DFT results

HSE06+SOC predicts that holes in Ba4B2ON4 in Cmce has a Seebeck coefficient at 300 K (doping 1e+18 per cm³) of 658 μV/K, a Seebeck coefficient at 300 K (doping 1e+19 per cm³) of 459 μV/K, a Seebeck coefficient at 300 K (doping 1e+20 per cm³) of 260 μV/K and a Seebeck coefficient at 300 K (doping 1e+21 per cm³) of 69 μV/K.